Calculated properties

| Compound | Theory | Band offset CBM(MgCl2) − CBM(WS2) [eV] |
|---|---|---|
| MgCl2 on WS2 | r2SCAN+rVV10 with HSE06 band edges | 2.05 |